Simulation summary

When CPtV2 (R3m, #160) is calculated with DFT (PBEsol), the volume is 11.5 Å³ per atom.

When LiMgNaSe2 (P3m1, #156) is calculated with PET-MAD-S 1.6 (machine-learned potential), the energy of formation is -1.44 eV per atom.

We ran MACE-MPA-0 (machine-learned potential) on Al3AsN2 (P3m1, #156) and found that its lowest optical phonon at the zone centre (negative if imaginary) is 38.14 cm⁻¹.

When NiCuAs (P4/nmm) (on the lattice of NiZnAs) is calculated with DFT (PBEsol), the resistivity times mean free path, ρλ (along c) is 9.457 10⁻¹⁶ Ω m².

We ran r2SCAN meta-GGA on PbHgSn2Se4 (Pmmm) and found that its volume is 26.8 Å³ per atom.

We ran DFT-LDA on Cd2Pb2STe3 (P3m1) and found that its energy of formation is -0.29 eV per atom.

We ran AM05+U on GeInS (P4/nmm, #129) (on the lattice of YGeS) and found that its density of states within about 0.2 eV of the Fermi level is 0.367 states/eV per atom.

When Ga2O4Sr (C2, #5) is calculated with DFT (PBEsol) (remark: without LO-TO splitting), the top optical phonon is 753 cm⁻¹.

We ran r2SCAN meta-GGA on Ag3Si2Sr (P6/mmm, #191) and found that its energy of formation is -0.02 eV per atom.

When Au3Zn (P4/mmm, #123) is calculated with vdW-DF-cx, the bulk modulus is 155 GPa.

When AuTa (P4/nmm, #129) is calculated with RPA@r2SCAN, the energy of formation is -0.09 eV per atom.

We ran HSE06 hybrid DFT on BaCrNiAs2 (I-4m2) (+3.6% biaxial strain in the (100) plane) (remark: doubtful) and found that its density of states within about 0.2 eV of the Fermi level is 0.199 states/eV per atom, its spin polarisation near the Fermi level is 99.59 % and its largest spin moment on one atom is 3.400 μB.

We ran HSE06 hybrid DFT on AsGaInP (Cc, #9) and found that its energy of formation is -0.41 eV per atom.

We ran DFT (PBEsol) on AgIr7 (P4/mmm, #123) and found that its lowest optical phonon at the zone centre (negative if imaginary) is 52.70 cm⁻¹.

We ran HSE06 hybrid DFT on BMg2 (P-3m1, #164) and found that its density of states within about 0.2 eV of the Fermi level is 0.189 states/eV per atom, its shear modulus (Hill average) is 46.37 GPa, its Young's modulus (Hill average) is 113.7 GPa, its elastic constant C11 is 186.7 GPa, its elastic constant C12 is 41.81 GPa and its elastic constant C13 is 16.47 GPa.

When Ga2SeS (C2/m) is calculated with MS2 (remark: doubtful: it includes the strain energy of another functional's geometry), the energy of formation is -0.63 eV per atom.